Calculated properties

DFT (r2SCAN) run on tetragonal ordered Mg₁.₅Zn₀.₅Au (P4/mmm) finished: G = 31.8 GPa, Young's modulus = 84.0 GPa, Poisson ratio (ν) = 0.32, volumetric mass density = 8.44 g cm⁻³, bulk modulus B = 78.2 GPa, universal anisotropy = 3.2
r2SCAN+U run on triclinic Sr₆Cr₂RuO₁₂ (P1̄) finished: K0 = 136 GPa
DFT (r2SCAN) run on cubic La₄AuAl₁₂ (Im3̄m) finished: unscreened Drude plasma energy = 3.54 eV, energy of the lowest-lying plasmon = 13.66 eV, LSPR quality factor −ε′/ε″ (λ = 633 nm) = 0.15, solar absorptance αs (opaque) = 35 %, visible light transmittance of a 10 nm film = 15 %, average imaginary part of the interband relative permittivity (800–2500 nm) = 44
DFT (r2SCAN) run on orthorhombic NpAl₄ (Imma) finished: absolute value of the spin moment μS at the Np site (SOC included) = 3.44 μB
DFT (r2SCAN) run on Zr3Ga7 (C2/m) finished: C46 = -0.5 GPa
DFT (r2SCAN) run on orthorhombic Y₆Zn₅Sn (Cmmm) finished: theoretical band gap with SOC = 0.00 eV
DFT (r2SCAN) run on orthorhombic MgAl₅ (Amm2) finished: mean Bader charge on magnesium atoms = 1.51 e, mean Bader charge on aluminum atoms = -0.30 e
DFT (r2SCAN) run on Ca3Mg4Pd4 (Immm) finished: imaginary part of the interband dielectric function at 0.5 eV = 82, imaginary part of the interband dielectric function at 0.75 eV = 47, imaginary part of the interband dielectric function at 1 eV = 38, imaginary part of the interband dielectric function at 1.25 eV = 30, imaginary part of the interband dielectric function at 1.5 eV = 18, imaginary part of the interband dielectric function at 2 eV = 9.4
DFT (r2SCAN) run on rhombohedral Fe₃Co₄ (R3̄m) finished: imaginary part of the interband dielectric function at 0.5 eV = 33, imaginary part of the interband dielectric function at 0.75 eV = 28, imaginary part of the interband dielectric function at 1 eV = 20, imaginary part of the interband dielectric function at 1.25 eV = 14, imaginary part of the interband dielectric function at 1.5 eV = 13, imaginary part of the interband dielectric function at 2 eV = 15
DFT (r2SCAN) run on YAcCo4B4 (P4/mmm) finished: volume per atom = 13 Å³/atom
r2SCAN+rVV10 run on rhombohedral As₁₀Te₃ (R3̄m) finished: K0 = 41 GPa
r2SCAN+rVV10 run on tetragonal Ba₄BiAs₂ (I4̄2d) finished: C11 = 56.8 GPa, C12 = 16.3 GPa, C13 = 17.2 GPa, C33 = 68.9 GPa, C44 = 12.1 GPa, C66 = 6.1 GPa